First-principles data

Ir (Fm-3m), cleavage through a sheet of interstitial He in the (111) plane, 1 He per 4 primitive in-plane unit cells (planar density 3.91 × 10¹⁴ cm⁻²), electrically neutral cell, cleaved between layers initially 2.22 Å apart, He on the relaxed fracture surface
functional: r²SCAN
remark: the height means little
vertical position of He with respect to the outermost host atom (positive outward): 3.84 Å

Ga1 In1 O4 Zn1 (P2/m), rhodium-for-gallium substitution (Rh_Ga), Ga and Zn ordered in rows, charge -1, spin 1/2, about Cs symmetry, nucleus: Ga with 5 O at 1.92 to 1.98 Å, 3.1 Å from the atom with the most spin
functional: r²SCAN on HSE06 geometries
⁶⁹Ga quadrupole coupling constant: -12.7 MHz
spin-up minus spin-down electron count in the atom's Voronoi cell: 0.000 electrons